r2SCAN meta-GGA run on CuSc3O5 (C2/m) finished: density = 4.00 g/cm³, energy above competing phases = 103 meV/atom, cohesive energy = 6.55 eV/atom
r2SCAN meta-GGA run on Fe2Co2B (Pmmn) finished: density = 7.96 g/cm³, energy above competing phases = 28 meV/atom, cohesive energy = 5.21 eV/atom, states at Fermi level = 0.33 per eV per atom
r²SCAN+rVV10 run on Sr3SnSe4 (Pm-3m) finished: density = 4.90 g/cm³, energy above competing phases = 16 meV/atom, cohesive energy = 4.41 eV/atom
r²SCAN+rVV10 run on WBi (P-4m2) finished: density = 13.36 g/cm³, energy above competing phases = 56 meV/atom, cohesive energy = 5.42 eV/atom, states at Fermi level = 0.44 per eV per atom
r²SCAN+U run on YMoO3 (Pnma) finished: density = 6.25 g/cm³, energy above competing phases = -22 meV/atom
r2SCAN meta-GGA run on Sc2Ge5 (Cmmm) finished: density = 5.18 g/cm³, energy above competing phases = 198 meV/atom, cohesive energy = 4.24 eV/atom, states at Fermi level = 0.41 per eV per atom
r2SCAN meta-GGA run on Ba3Sr6La6Al6Re4O35 (C2/m) finished: density = 6.99 g/cm³, energy above competing phases = 68 meV/atom, cohesive energy = 6.24 eV/atom
r2SCAN meta-GGA run on Cu3Si3B2 (P-1) finished: density = 4.70 g/cm³, energy above competing phases = 124 meV/atom, cohesive energy = 4.69 eV/atom, states at Fermi level = 0.18 per eV per atom
r2SCAN meta-GGA run on LaNi3Sb2O12 (P-3) finished: density = 6.09 g/cm³, energy above competing phases = 71 meV/atom, cohesive energy = 4.72 eV/atom, states at Fermi level = 0.28 per eV per atom
r2SCAN meta-GGA run on In5W8O20 (P21/c) finished: density = 8.97 g/cm³, cohesive energy = 5.90 eV/atom, states at Fermi level = 0.26 per eV per atom
r2SCAN meta-GGA run on NbFe2B4 (Immm) finished: density = 6.77 g/cm³, energy above competing phases = 34 meV/atom, cohesive energy = 6.22 eV/atom, states at Fermi level = 0.33 per eV per atom
r2SCAN meta-GGA run on Cr5B4 (Pmmn) finished: density = 6.43 g/cm³, energy above competing phases = 17 meV/atom, cohesive energy = 5.05 eV/atom, states at Fermi level = 0.51 per eV per atom
r²SCAN+rVV10 run on AlGeSiTe (P-3m1) finished: density = 4.08 g/cm³, energy above competing phases = 30 meV/atom, cohesive energy = 4.00 eV/atom
DFT (PBEsol) run on Lu2FeCoC2 (Pmmm) finished: density = 9.76 g/cm³, energy above competing phases = 17 meV/atom, states at Fermi level = 0.86 per eV per atom
r²SCAN+rVV10 run on Ir2SiO7 (P2221) finished: density = 7.78 g/cm³, energy above competing phases = 86 meV/atom, cohesive energy = 5.42 eV/atom, states at Fermi level = 0.38 per eV per atom
r2SCAN meta-GGA run on AlHfVO6 (Pnc2) finished: density = 6.64 g/cm³, energy above competing phases = 48 meV/atom, cohesive energy = 6.64 eV/atom